At the r²SCAN level, TmZn12 (space group I4/mmm, no. 139) shows an ε_2 at 0.5 eV excluding the intraband (Drude) term of 60, an ε_2 at 0.75 eV excluding the intraband (Drude) term of 55, an ε_2 at 1 eV excluding the intraband (Drude) term of 49, an ε_2 at 1.25 eV excluding the intraband (Drude) term of 33, an ε_2 at 1.5 eV excluding the intraband (Drude) term of 31 and an ε_2 at 2 eV excluding the intraband (Drude) term of 35.

At the r²SCAN level, SrSi (space group Cmcm) shows an ε_2 at 3 eV excluding the intraband (Drude) term of 14 and an ε_2 at 5 eV excluding the intraband (Drude) term of 6.9.

According to r²SCAN, Ca2ZnSn3 (space group P63/mmc, no. 194) has an ε_2 at 0.5 eV excluding the intraband (Drude) term of 1.4, an ε_2 at 0.75 eV excluding the intraband (Drude) term of 2.6, an ε_2 at 1 eV excluding the intraband (Drude) term of 5.7, an ε_2 at 1.25 eV excluding the intraband (Drude) term of 10, an ε_2 at 1.5 eV excluding the intraband (Drude) term of 19 and an ε_2 at 2 eV excluding the intraband (Drude) term of 34.

At the r²SCAN level, Zr6RhBi (space group Pm-3, no. 200) shows an ε_2 at 0.5 eV excluding the intraband (Drude) term of 85, an ε_2 at 0.75 eV excluding the intraband (Drude) term of 57, an ε_2 at 1 eV excluding the intraband (Drude) term of 50, an ε_2 at 1.25 eV excluding the intraband (Drude) term of 50, an ε_2 at 1.5 eV excluding the intraband (Drude) term of 54 and an ε_2 at 2 eV excluding the intraband (Drude) term of 25.

At the r²SCAN level, ScTaAl4 (space group F-43m) shows an ε_2 at 3 eV excluding the intraband (Drude) term of 19 and an ε_2 at 5 eV excluding the intraband (Drude) term of 12.

At the r²SCAN level, Sr2Pd3AlSn4 (space group P-4m2, no. 115) shows an ε_2 at 0.5 eV excluding the intraband (Drude) term of 72, an ε_2 at 0.75 eV excluding the intraband (Drude) term of 43, an ε_2 at 1 eV excluding the intraband (Drude) term of 27, an ε_2 at 1.25 eV excluding the intraband (Drude) term of 17, an ε_2 at 1.5 eV excluding the intraband (Drude) term of 14 and an ε_2 at 2 eV excluding the intraband (Drude) term of 11.

According to r²SCAN, Ca2Pd5Ga5 (space group Pmmm, no. 47) has an ε_2 at 3 eV excluding the intraband (Drude) term of 8.0 and an ε_2 at 5 eV excluding the intraband (Drude) term of 6.4.

At the r²SCAN level, LaScZn10 (space group Pmmm, no. 47) shows an ε_2 at 3 eV excluding the intraband (Drude) term of 15 and an ε_2 at 5 eV excluding the intraband (Drude) term of 7.3.

According to r²SCAN, CaMnCuAs2 (space group I-4m2) has an ε_2 at 0.5 eV excluding the intraband (Drude) term of 17, an ε_2 at 0.75 eV excluding the intraband (Drude) term of 17, an ε_2 at 1 eV excluding the intraband (Drude) term of 14, an ε_2 at 1.25 eV excluding the intraband (Drude) term of 12, an ε_2 at 1.5 eV excluding the intraband (Drude) term of 9.6 and an ε_2 at 2 eV excluding the intraband (Drude) term of 7.9.

At the r²SCAN level, Mg2Pd3Sn3 (space group P63/mcm, no. 193) shows an ε_2 at 3 eV excluding the intraband (Drude) term of 9.7 and an ε_2 at 5 eV excluding the intraband (Drude) term of 5.6.

According to r2SCAN+rVV10, Cu2CdGeTe2Se2 (space group Fmm2, no. 42) has an ε_2 at 0.5 eV excluding the intraband (Drude) term of 3.1, an ε_2 at 0.75 eV excluding the intraband (Drude) term of 3.7, an ε_2 at 1 eV excluding the intraband (Drude) term of 5.2, an ε_2 at 1.25 eV excluding the intraband (Drude) term of 6.7, an ε_2 at 1.5 eV excluding the intraband (Drude) term of 9.5 and an ε_2 at 2 eV excluding the intraband (Drude) term of 4.5.

According to r²SCAN, Sc3Zn2Al (space group Cmmm) has an ε_2 at 0.5 eV excluding the intraband (Drude) term of 21, an ε_2 at 0.75 eV excluding the intraband (Drude) term of 6.3, an ε_2 at 1 eV excluding the intraband (Drude) term of 10, an ε_2 at 1.25 eV excluding the intraband (Drude) term of 21, an ε_2 at 1.5 eV excluding the intraband (Drude) term of 28 and an ε_2 at 2 eV excluding the intraband (Drude) term of 22.

At the r²SCAN level, MgPd3In2 (space group P-3m1, no. 164) shows an ε_2 at 0.5 eV excluding the intraband (Drude) term of 42, an ε_2 at 0.75 eV excluding the intraband (Drude) term of 10, an ε_2 at 1 eV excluding the intraband (Drude) term of 4.2, an ε_2 at 1.25 eV excluding the intraband (Drude) term of 2.2, an ε_2 at 1.5 eV excluding the intraband (Drude) term of 1.4 and an ε_2 at 2 eV excluding the intraband (Drude) term of 2.4.

According to r²SCAN, Pd5AlSb (space group P4/mmm, no. 123) has an ε_2 at 0.5 eV excluding the intraband (Drude) term of 9.8, an ε_2 at 0.75 eV excluding the intraband (Drude) term of 30, an ε_2 at 1 eV excluding the intraband (Drude) term of 57, an ε_2 at 1.25 eV excluding the intraband (Drude) term of 66, an ε_2 at 1.5 eV excluding the intraband (Drude) term of 49 and an ε_2 at 2 eV excluding the intraband (Drude) term of 27.

According to r²SCAN, Ca2InGa2 (space group Cmmm, no. 65) has an ε_2 at 0.5 eV excluding the intraband (Drude) term of 36, an ε_2 at 0.75 eV excluding the intraband (Drude) term of 16, an ε_2 at 1 eV excluding the intraband (Drude) term of 15, an ε_2 at 1.25 eV excluding the intraband (Drude) term of 18, an ε_2 at 1.5 eV excluding the intraband (Drude) term of 17 and an ε_2 at 2 eV excluding the intraband (Drude) term of 19.

According to r²SCAN, Hf4CuSi3 (space group Pmm2) has an ε_2 at 0.5 eV excluding the intraband (Drude) term of 44, an ε_2 at 0.75 eV excluding the intraband (Drude) term of 23, an ε_2 at 1 eV excluding the intraband (Drude) term of 27, an ε_2 at 1.25 eV excluding the intraband (Drude) term of 25, an ε_2 at 1.5 eV excluding the intraband (Drude) term of 21 and an ε_2 at 2 eV excluding the intraband (Drude) term of 19.

According to r²SCAN, Sc4SbPSe2 (space group P2/m) has an ε_2 at 0.5 eV excluding the intraband (Drude) term of 6.7, an ε_2 at 0.75 eV excluding the intraband (Drude) term of 3.1, an ε_2 at 1 eV excluding the intraband (Drude) term of 11, an ε_2 at 1.25 eV excluding the intraband (Drude) term of 7.4, an ε_2 at 1.5 eV excluding the intraband (Drude) term of 7.6 and an ε_2 at 2 eV excluding the intraband (Drude) term of 8.1.

According to r²SCAN, Y2CuAu4Al3 (space group P-4m2, no. 115) has an ε_2 at 0.5 eV excluding the intraband (Drude) term of 95, an ε_2 at 0.75 eV excluding the intraband (Drude) term of 48, an ε_2 at 1 eV excluding the intraband (Drude) term of 32, an ε_2 at 1.25 eV excluding the intraband (Drude) term of 22, an ε_2 at 1.5 eV excluding the intraband (Drude) term of 23 and an ε_2 at 2 eV excluding the intraband (Drude) term of 8.6.

At the r²SCAN level, TiVAl2 (space group P4/mmm, no. 123) shows an ε_2 at 0.5 eV excluding the intraband (Drude) term of 38, an ε_2 at 0.75 eV excluding the intraband (Drude) term of 27, an ε_2 at 1 eV excluding the intraband (Drude) term of 34, an ε_2 at 1.25 eV excluding the intraband (Drude) term of 35, an ε_2 at 1.5 eV excluding the intraband (Drude) term of 26 and an ε_2 at 2 eV excluding the intraband (Drude) term of 21.

At the r²SCAN level, V12WGe3 (space group Pmmm, no. 47) shows an ε_2 at 0.5 eV excluding the intraband (Drude) term of 120, an ε_2 at 0.75 eV excluding the intraband (Drude) term of 77, an ε_2 at 1 eV excluding the intraband (Drude) term of 57, an ε_2 at 1.25 eV excluding the intraband (Drude) term of 50, an ε_2 at 1.5 eV excluding the intraband (Drude) term of 40 and an ε_2 at 2 eV excluding the intraband (Drude) term of 27.

According to r²SCAN, ScZrAu6 (space group Pmm2, no. 25) has an ε_2 at 0.5 eV excluding the intraband (Drude) term of 84, an ε_2 at 0.75 eV excluding the intraband (Drude) term of 42, an ε_2 at 1 eV excluding the intraband (Drude) term of 30, an ε_2 at 1.25 eV excluding the intraband (Drude) term of 22, an ε_2 at 1.5 eV excluding the intraband (Drude) term of 17 and an ε_2 at 2 eV excluding the intraband (Drude) term of 15.

At the r²SCAN level, FeCoPt2 (space group I4/mmm, no. 139) shows an ε_2 at 0.5 eV excluding the intraband (Drude) term of 8.9, an ε_2 at 0.75 eV excluding the intraband (Drude) term of 14, an ε_2 at 1 eV excluding the intraband (Drude) term of 19, an ε_2 at 1.25 eV excluding the intraband (Drude) term of 30, an ε_2 at 1.5 eV excluding the intraband (Drude) term of 33 and an ε_2 at 2 eV excluding the intraband (Drude) term of 32.

At the r²SCAN level, ZrRu4Sn3 (space group I4/mmm, no. 139) shows an ε_2 at 3 eV excluding the intraband (Drude) term of 18 and an ε_2 at 5 eV excluding the intraband (Drude) term of 12.

According to r²SCAN, TaNb4Mo5 (space group P4/mmm) has an ε_2 at 0.5 eV excluding the intraband (Drude) term of 49, an ε_2 at 0.75 eV excluding the intraband (Drude) term of 33, an ε_2 at 1 eV excluding the intraband (Drude) term of 28, an ε_2 at 1.25 eV excluding the intraband (Drude) term of 28, an ε_2 at 1.5 eV excluding the intraband (Drude) term of 26 and an ε_2 at 2 eV excluding the intraband (Drude) term of 18.

At the r2SCAN+rVV10 level, In8SbAs7 (space group F-43m) shows an ε_2 at 0.5 eV excluding the intraband (Drude) term of 2.5, an ε_2 at 0.75 eV excluding the intraband (Drude) term of 2.3, an ε_2 at 1 eV excluding the intraband (Drude) term of 2.3, an ε_2 at 1.25 eV excluding the intraband (Drude) term of 2.6, an ε_2 at 1.5 eV excluding the intraband (Drude) term of 3.2 and an ε_2 at 2 eV excluding the intraband (Drude) term of 9.0.

At the r²SCAN level, Sr2Pd3AgAs4 (space group P-4m2, no. 115) shows an ε_2 at 0.5 eV excluding the intraband (Drude) term of 53, an ε_2 at 0.75 eV excluding the intraband (Drude) term of 45, an ε_2 at 1 eV excluding the intraband (Drude) term of 43, an ε_2 at 1.25 eV excluding the intraband (Drude) term of 27, an ε_2 at 1.5 eV excluding the intraband (Drude) term of 16 and an ε_2 at 2 eV excluding the intraband (Drude) term of 7.1.

According to r²SCAN, Hf4IrCu (space group Cmmm, no. 65) has an ε_2 at 3 eV excluding the intraband (Drude) term of 15 and an ε_2 at 5 eV excluding the intraband (Drude) term of 11.

According to r²SCAN, Sr2Pd4AgGe3 (space group P-4m2, no. 115) has an ε_2 at 3 eV excluding the intraband (Drude) term of 7.2 and an ε_2 at 5 eV excluding the intraband (Drude) term of 5.3.

At the r²SCAN level, SrPd3In2 (space group P63/mmc, no. 194) shows an ε_2 at 0.5 eV excluding the intraband (Drude) term of 73, an ε_2 at 0.75 eV excluding the intraband (Drude) term of 24, an ε_2 at 1 eV excluding the intraband (Drude) term of 14, an ε_2 at 1.25 eV excluding the intraband (Drude) term of 9.6, an ε_2 at 1.5 eV excluding the intraband (Drude) term of 8.6 and an ε_2 at 2 eV excluding the intraband (Drude) term of 6.5.

According to r²SCAN, Ag7Au2 (space group P-62m, no. 189) has an ε_2 at 3 eV excluding the intraband (Drude) term of 2.6 and an ε_2 at 5 eV excluding the intraband (Drude) term of 3.9.

According to r²SCAN, Sc3Ru3SiAs2 (space group P-62m, no. 189) has an ε_2 at 3 eV excluding the intraband (Drude) term of 19 and an ε_2 at 5 eV excluding the intraband (Drude) term of 8.3.

According to r²SCAN, Rh2Zn3 (space group P4/m, no. 83) has an ε_2 at 3 eV excluding the intraband (Drude) term of 11 and an ε_2 at 5 eV excluding the intraband (Drude) term of 9.8.